When Si-O bond breaking by acid hydrolysis (H3O⁺, aqueous) in the Si(CH3)(OH)2-OSiH3 cluster model of a low-dielectric-constant organosilicate (etchant 1 mol dm⁻³, 1 additional explicit solvent water, associative mechanism) is calculated with ωB97M-V/SMD//B3LYP-D4 (remark: this method missed its lab check; with so few waters the barrier may be far off), the ΔG‡ at 25 °C (maximum rise in G from the reactants or any prior minimum) is 77.6 kJ mol⁻¹, the log10 of the reaction rate per bond in 1/s from the Eyring equation at 25 °C with 1 M etchant is -0.8 and the log k2 (Eyring, per bond, k2 in M⁻¹ s⁻¹, 25 °C, infinite dilution) is -0.8.
When the reaction in which H2O2 oxidizes the Si-Si bond of the silicon model cluster SiH2(SiH3)-SiH3 in water (4 extra explicit H2O, [etchant] = 1 M, multistep oxidation pathway) is calculated with LC-ωPBE-D3(BJ)/SMD//B3LYP-D4 (remark: this method missed its lab check), the ΔG‡ at 25 °C (maximum rise in G from the reactants or any prior minimum) is 134.5 kJ mol⁻¹ and the log10 of the reaction rate per bond in 1/s from the Eyring equation at 25 °C with 1 M etchant is -10.8.
When the Si-C bond-breaking step in the aqueous etch of Si(OH)2F-CH3 (low-k organosilicate glass cluster model) by two HF (associative route in 1 M pre-associated etchant with 3 extra explicit solvent waters, an alternative to the lowest-lying route located) is calculated with ωB97M-V/SMD//B3LYP-D4 (remark: this method missed its lab check), the ΔG‡ at 25 °C (maximum rise in G from the reactants or any prior minimum) is 153.1 kJ mol⁻¹.
When the aqueous cleavage of the Ge-O bond of Ge(GeH3)2(OH)-OGeH3 (a cluster model of germanium's native oxide) by HF2⁻ (3 further explicit waters, etchant at 1 mol/L, associative path) is calculated with LC-ωPBE-D3(BJ)/SMD//B3LYP-D4 (remark: this method missed its lab check), the ΔG‡ at 25 °C (maximum rise in G from the reactants or any prior minimum) is 45.0 kJ mol⁻¹ and the log10 of the reaction rate per bond in 1/s from the Eyring equation at 25 °C with 1 M etchant is 4.9.
We ran ωB97M-V/C-PCM//B3LYP-D4 on the aqueous cleavage of the Al-N bond of Al(OH)2(H2O)-NH2 (a cluster model of AlN) by HBr (3 further explicit waters, etchant at 1 mol/L, its parts already together, a path on which the metal first binds the new group) (remark: this method missed its lab check; the metal has fewer neighbors than in many solids, so may react far more easily than its film; the metal may hold too few waters; ωB97M-V's barriers on metals are below measured ones) and found that its ΔG‡ at 25 °C (maximum rise in G from the reactants or any prior minimum) is 56.1 kJ mol⁻¹ and its log10 of the reaction rate per bond in 1/s from the Eyring equation at 25 °C with the preassociated etchant complex at 1 M is 3.0.
We ran r2SCAN-D4/SMD//B3LYP-D4 on the reaction of PO(OH)2-OPO(OH)2 (phosphosilicate glass model cluster) with HF in water to break the P–O bond (3 additional explicit waters, etchant concentration 1 mol/L, associative mechanism, alternative to the lowest-energy path located) (remark: this method missed its lab check; rough, as a constrained structure stands in for a saddle) and found that its ΔG‡ at 25 °C (maximum rise in G from the reactants or any prior minimum) is 97.4 kJ mol⁻¹.
We ran ωB97M-V/C-PCM//B3LYP-D4 on the aqueous cleavage of the Si-H bond of Si(SiH3)F2-H (a cluster model of silicon) by water (helped by H3PO4) (3 further explicit waters, etchant at 1 mol/L, associative path) (remark: this method missed its lab check) and found that its ΔG‡ at 25 °C (maximum rise in G from the reactants or any prior minimum) is 71.8 kJ mol⁻¹ and its log10 of the reaction rate per bond in 1/s from the Eyring equation at 25 °C with 1 M etchant is 0.2.
We ran r2SCAN-D4/SMD//B3LYP-D4 on the H3PO4-assisted Si-Ge hydrolysis step in aqueous etching of SiGe (modeled by the SiH3-GeH3 cluster) (3 additional explicit water molecules, 1 M etchant, direct pathway without adduct formation) (remark: this method missed its lab check; ωB97M-V's barriers for Ge and SiGe are far above those from measured etch rates) and found that its ΔG‡ at 25 °C (maximum rise in G from the reactants or any prior minimum) is 115.5 kJ mol⁻¹ and its log10 of the reaction rate per bond in 1/s from the Eyring equation at 25 °C with 1 M etchant is -7.4.
We ran ωB97M-V/C-PCM//B3LYP-D4 on Si–N bond cleavage by aqueous HF2⁻ in the silicon nitride cluster model SiF3-NHSiH3 (4 additional explicit waters, etchant concentration 1 mol/L, associative mechanism, alternative to the lowest-energy path located) (remark: this method missed its lab check; ωB97M-V's Si-N barriers are far below those from measured etch rates) and found that its ΔG‡ at 25 °C (maximum rise in G from the reactants or any prior minimum) is 40.2 kJ mol⁻¹.
When In–P oxidation by H2O2(aq) in InP modeled as the In(OH)2(H2O)-PH2 cluster (no further explicit waters, etchant at 1 mol/L, an alternative to the lowest path found, multistep oxidation) is calculated with r2SCAN-D4/SMD//B3LYP-D4 (remark: this method missed its lab check; the vibrations don't confirm a saddle; the metal has fewer neighbors than in many solids, so may react far more easily than its film; the metal may hold too few waters; ωB97M-V's barriers on metals are below measured ones), the ΔG‡ at 25 °C (maximum rise in G from the reactants or any prior minimum) is 73.6 kJ mol⁻¹.
We ran ωB97M-V/SMD//B3LYP-D4 on the aqueous cleavage of the Ge-Ge bond of GeH3-GeH3 (a cluster model of germanium) by F⁻ with NH4⁺ (3 more waters included explicitly, 1 mol dm⁻³ etchant with its components already associated, proceeds directly with no adduct) (remark: this method missed its lab check; ωB97M-V's barriers for Ge and SiGe are far above those from measured etch rates) and found that its ΔG‡ at 25 °C (maximum rise in G from the reactants or any prior minimum) is 150.1 kJ mol⁻¹ and its log10 of the reaction rate per bond in 1/s from the Eyring equation at 25 °C with the preassociated etchant complex at 1 M is -13.5.
When Si–Ge oxidation by H2O2(aq) in SiGe modeled as the Si(OH)3-Ge(SiH3)3 cluster (3 additional explicit water molecules, 1 M etchant, stepwise oxidation, alternative to the lowest pathway found) is calculated with ωB97M-V/C-PCM//B3LYP-D4 (remark: this method missed its lab check; ωB97M-V's barriers for Ge and SiGe are far above those from measured etch rates), the ΔG‡ at 25 °C (maximum rise in G from the reactants or any prior minimum) is 101.8 kJ mol⁻¹.
When the HF-assisted Si-O hydrolysis step in aqueous etching of SiO2 (modeled by the SiF3-OSiH3 cluster) (with 3 extra explicit water molecules and 1 M etchant, via an associative route) is calculated with ωB97M-V/SMD//B3LYP-D4 (remark: this method missed its lab check; another of the molecules may react from a side branch more easily), the ΔG‡ at 25 °C (maximum rise in G from the reactants or any prior minimum) is 43.6 kJ mol⁻¹ and the log10 of the reaction rate per bond in 1/s from the Eyring equation at 25 °C with 1 M etchant is 5.2.
When Ge–O bond cleavage in Ge(OH)3-OGe(OH)3 (a cluster model of GeO2) by HF in aqueous solution (with 6 extra explicit water molecules and 1 M etchant, via an associative route) is calculated with ωB97M-V/SMD//B3LYP-D4 (remark: this method missed its lab check), the ΔG‡ at 25 °C (maximum rise in G from the reactants or any prior minimum) is 19.9 kJ mol⁻¹, the log10 of the reaction rate per bond in 1/s from the Eyring equation at 25 °C with 1 M etchant is 9.3 and the log k2 (Eyring, per bond, k2 in M⁻¹ s⁻¹, 25 °C, infinite dilution) is 9.3.
When the reaction of the HF2⁻ anion with InCl2(H2O)–NHIn(OH)2(H2O) (model compound for InN) that cleaves the In–N linkage in water (3 extra explicit H2O, [etchant] = 1 M, incoming ligand coordinates to the metal first) is calculated with PBE0-D3(BJ)/SMD//B3LYP-D4 (remark: this method missed its lab check; the metal has fewer neighbors than in many solids, so may react far more easily than its film; the metal may hold too few waters; ωB97M-V's barriers on metals are below measured ones; forms with a further bridge, which can be much lower, were left out), the activation free energy at 25 °C (largest rise from the reactants or any earlier minimum, on or off the pathway) is 61.8 kJ mol⁻¹ and the log10 of the reaction rate per bond in 1/s from the Eyring equation at 25 °C with 1 M etchant is 2.0.
We ran PBE0-D3(BJ)/SMD//B3LYP-D4 on the aqueous cleavage of the Ti-N bond of Ti(OH)3-NHTi(OH)3 (a cluster model of the oxidised surface of a nitride of Ti) by two HF (3 further explicit waters, etchant at 1 mol/L, its parts already together, a path on which the metal first binds the new group) (remark: this method missed its lab check; the metal has fewer neighbors than in many solids, so may react far more easily than its film; the metal may hold too few waters; ωB97M-V's barriers on metals are below measured ones; forms with a further bridge, which can be much lower, were left out) and found that its ΔG‡ at 25 °C (maximum rise in G from the reactants or any prior minimum) is 33.8 kJ mol⁻¹ and its log10 of the reaction rate per bond in 1/s from the Eyring equation at 25 °C with the preassociated etchant complex at 1 M is 6.9.